Ti5CrSn2O (space group Cm) by hybrid DFT (HSE06) (remark: doubtful: it includes the strain energy of another functional's geometry) => formation enthalpy -0.69 eV per atom
HfScIr2 (space group Fm-3m) by DFT (LDA) => DOS within ~0.4 eV of E_F 0.705 states/eV per atom